crystal, space group, functional, result
Sn4Ag2Sc3, No. 12, r²SCAN, unscreened Drude plasma energy 3.34 eV; minimum unscreened ħω_p over polarizations 1.95 eV; lowest plasmon energy 13.54 eV; solar absorptivity of the opaque material 43 %; T_vis of a 10 nm film 22 %; width of the hyperbolic region 0.00 eV
SnInPd4Ba2, No. 164, r²SCAN, unscreened Drude plasma energy 4.76 eV; minimum unscreened ħω_p over polarizations 1.05 eV; lowest plasmon energy 9.16 eV; plasmonic quality factor −ε1/ε2 at 633 nm 0.25; solar absorptivity of the opaque material 41 %; T_vis of a 10 nm film 47 %
ZnCuY, No. 12, r²SCAN, unscreened Drude plasma energy 4.18 eV; minimum unscreened ħω_p over polarizations 3.31 eV; lowest plasmon energy 12.90 eV; plasmonic quality factor −ε1/ε2 at 633 nm 0.59; solar absorptivity of the opaque material 34 %; T_vis of a 10 nm film 34 %
Pd3RhGe2, No. 26, r²SCAN, unscreened Drude plasma energy 3.09 eV; minimum unscreened ħω_p over polarizations 2.08 eV; lowest plasmon energy 17.68 eV; plasmonic quality factor −ε1/ε2 at 633 nm 0.01; solar absorptivity of the opaque material 44 %; T_vis of a 10 nm film 24 %
TcPaSiH2, No. 63, r²SCAN, unscreened Drude plasma energy 2.25 eV; minimum unscreened ħω_p over polarizations 1.86 eV; lowest plasmon energy 18.53 eV; plasmonic quality factor −ε1/ε2 at 633 nm 0.01; solar absorptivity of the opaque material 42 %; T_vis of a 10 nm film 26 %
MgNi4Zn8, I4/mmm, r²SCAN, unscreened Drude plasma energy 6.43 eV; minimum unscreened ħω_p over polarizations 4.85 eV; lowest plasmon energy 12.88 eV; plasmonic quality factor −ε1/ε2 at 633 nm 0.13; solar absorptivity of the opaque material 35 %; T_vis of a 10 nm film 29 %
Sn2Ni3Sr, No. 12, r²SCAN, unscreened Drude plasma energy 3.40 eV; minimum unscreened ħω_p over polarizations 2.09 eV; lowest plasmon energy 12.55 eV; plasmonic quality factor −ε1/ε2 at 633 nm 0.32; solar absorptivity of the opaque material 43 %; T_vis of a 10 nm film 43 %
C40 VGe2, -, r²SCAN, unscreened Drude plasma energy 2.78 eV; minimum unscreened ħω_p over polarizations 2.65 eV; lowest plasmon energy 19.40 eV; solar absorptivity of the opaque material 46 %; T_vis of a 10 nm film 19 %; width of the hyperbolic region 0.00 eV
ZnRh3Sr2, No. 166, r²SCAN, unscreened Drude plasma energy 3.13 eV; minimum unscreened ħω_p over polarizations 1.97 eV; lowest plasmon energy 7.04 eV; plasmonic quality factor −ε1/ε2 at 633 nm 0.22; solar absorptivity of the opaque material 39 %; T_vis of a 10 nm film 26 %
MgCu2K2Se4, No. 12, r²SCAN, unscreened Drude plasma energy 2.32 eV; minimum unscreened ħω_p over polarizations 1.09 eV; lowest plasmon energy 1.72 eV; transparency window width above the plasmon energy 0.23 eV; solar absorptivity of the opaque material 71 %; T_vis of a 10 nm film 86 %
NiCoTiGe, No. 216, r²SCAN, unscreened Drude plasma energy 1.42 eV; lowest plasmon energy 17.25 eV; solar absorptivity of the opaque material 49 %; T_vis of a 10 nm film 27 %; mean imaginary part of the interband dielectric function from 800 to 2500 nm 37
BaMg3Pt, Pm-3m, r²SCAN, unscreened Drude plasma energy 3.39 eV; lowest plasmon energy 9.60 eV; solar absorptivity of the opaque material 52 %; T_vis of a 10 nm film 28 %; mean imaginary part of the interband dielectric function from 800 to 2500 nm 10
ZnRh3Ta2, No. 164, r²SCAN, unscreened Drude plasma energy 2.65 eV; lowest plasmon energy 15.88 eV; solar absorptivity of the opaque material 42 %; T_vis of a 10 nm film 24 %; width of the hyperbolic region 0.00 eV; mean imaginary part of the interband dielectric function from 800 to 2500 nm 52
GdPd, Cmcm, r²SCAN, unscreened Drude plasma energy 4.43 eV; minimum unscreened ħω_p over polarizations 3.66 eV; lowest plasmon energy 11.66 eV; solar absorptivity of the opaque material 46 %; T_vis of a 10 nm film 31 %; width of the hyperbolic region 0.00 eV
CoRb4H6, No. 229, r²SCAN, unscreened Drude plasma energy 2.22 eV; lowest plasmon energy 1.30 eV; interband absorption edge 0.50 eV; transparency window width above the plasmon energy 0.17 eV; solar absorptivity of the opaque material 79 %; T_vis of a 10 nm film 95 %
ZnCu, No. 12, r²SCAN, unscreened Drude plasma energy 9.14 eV; minimum unscreened ħω_p over polarizations 8.95 eV; lowest plasmon energy 12.65 eV; plasmonic quality factor −ε1/ε2 at 633 nm 2.1; solar absorptivity of the opaque material 20 %; T_vis of a 10 nm film 42 %
Ir2RhMg3Y2La, No. 38, r²SCAN, unscreened Drude plasma energy 3.10 eV; minimum unscreened ħω_p over polarizations 2.88 eV; lowest plasmon energy 11.93 eV; solar absorptivity of the opaque material 40 %; T_vis of a 10 nm film 22 %; width of the hyperbolic region 0.00 eV
ordered Mg2.5Zn0.5Pd, No. 55, r²SCAN, unscreened Drude plasma energy 5.94 eV; minimum unscreened ħω_p over polarizations 5.81 eV; lowest plasmon energy 12.05 eV; plasmonic quality factor −ε1/ε2 at 633 nm 1.3; solar absorptivity of the opaque material 22 %; T_vis of a 10 nm film 29 %
Ir4RuSc5, No. 123, r²SCAN, unscreened Drude plasma energy 4.58 eV; minimum unscreened ħω_p over polarizations 4.30 eV; lowest plasmon energy 11.70 eV; plasmonic quality factor −ε1/ε2 at 633 nm 0.74; solar absorptivity of the opaque material 38 %; T_vis of a 10 nm film 41 %
Ag4Mg7Ca3, No. 12, r²SCAN, unscreened Drude plasma energy 4.80 eV; minimum unscreened ħω_p over polarizations 3.96 eV; lowest plasmon energy 9.86 eV; plasmonic quality factor −ε1/ε2 at 633 nm 2.6; solar absorptivity of the opaque material 16 %; T_vis of a 10 nm film 43 %
Cu2Sc3, No. 127, r²SCAN, unscreened Drude plasma energy 2.59 eV; minimum unscreened ħω_p over polarizations 2.30 eV; lowest plasmon energy 13.03 eV; plasmonic quality factor −ε1/ε2 at 633 nm 0.73; solar absorptivity of the opaque material 39 %; T_vis of a 10 nm film 46 %
Pt3Co, No. 25, r²SCAN, unscreened Drude plasma energy 5.78 eV; minimum unscreened ħω_p over polarizations 4.92 eV; plasmonic quality factor −ε1/ε2 at 633 nm 0.59; solar absorptivity of the opaque material 28 %; T_vis of a 10 nm film 17 %; width of the hyperbolic region 0.00 eV
BiY5Sb4, No. 166, r2SCAN+rVV10, unscreened Drude plasma energy 2.20 eV; minimum unscreened ħω_p over polarizations 2.11 eV; lowest plasmon energy 14.96 eV; solar absorptivity of the opaque material 60 %; T_vis of a 10 nm film 35 %; width of the hyperbolic region 0.00 eV
La2Ir4InSb3, P-4m2, r²SCAN, unscreened Drude plasma energy 3.39 eV; minimum unscreened ħω_p over polarizations 2.72 eV; lowest plasmon energy 15.79 eV; solar absorptivity of the opaque material 50 %; T_vis of a 10 nm film 29 %; width of the hyperbolic region 0.00 eV
Mg2RhIn3, P63/mmc, r²SCAN, unscreened Drude plasma energy 5.34 eV; minimum unscreened ħω_p over polarizations 5.21 eV; lowest plasmon energy 12.48 eV; plasmonic quality factor −ε1/ε2 at 633 nm 0.15; solar absorptivity of the opaque material 34 %; T_vis of a 10 nm film 17 %
Ti2BiN, P63/mmc, r²SCAN, unscreened Drude plasma energy 5.06 eV; minimum unscreened ħω_p over polarizations 4.30 eV; lowest plasmon energy 15.88 eV; plasmonic quality factor −ε1/ε2 at 633 nm 0.25; solar absorptivity of the opaque material 39 %; T_vis of a 10 nm film 27 %
Al2CuSe4, No. 111, r²SCAN, unscreened Drude plasma energy 2.53 eV; minimum unscreened ħω_p over polarizations 1.22 eV; lowest plasmon energy 1.44 eV; transparency window width above the plasmon energy 0.00 eV; solar absorptivity of the opaque material 74 %; T_vis of a 10 nm film 89 %
Sr4Pd3Pt, Pmm2, r²SCAN, unscreened Drude plasma energy 1.80 eV; minimum unscreened ħω_p over polarizations 1.41 eV; lowest plasmon energy 6.47 eV; plasmonic quality factor −ε1/ε2 at 633 nm 0.01; solar absorptivity of the opaque material 51 %; T_vis of a 10 nm film 39 %
Au6ScY, No. 25, r²SCAN, unscreened Drude plasma energy 4.72 eV; minimum unscreened ħω_p over polarizations 4.20 eV; lowest plasmon energy 11.38 eV; plasmonic quality factor −ε1/ε2 at 633 nm 0.39; solar absorptivity of the opaque material 38 %; T_vis of a 10 nm film 35 %
SrPdSn, P-62m, r²SCAN, unscreened Drude plasma energy 3.84 eV; minimum unscreened ħω_p over polarizations 3.41 eV; lowest plasmon energy 12.04 eV; plasmonic quality factor −ε1/ε2 at 633 nm 0.13; solar absorptivity of the opaque material 45 %; T_vis of a 10 nm film 34 %
Ga5RuLa, No. 123, r²SCAN, unscreened Drude plasma energy 4.72 eV; minimum unscreened ħω_p over polarizations 4.40 eV; lowest plasmon energy 14.28 eV; solar absorptivity of the opaque material 41 %; T_vis of a 10 nm film 23 %; width of the hyperbolic region 0.00 eV
Zn3Rh4Ti, No. 139, r²SCAN, unscreened Drude plasma energy 4.42 eV; minimum unscreened ħω_p over polarizations 4.08 eV; lowest plasmon energy 18.37 eV; solar absorptivity of the opaque material 42 %; T_vis of a 10 nm film 19 %; width of the hyperbolic region 0.00 eV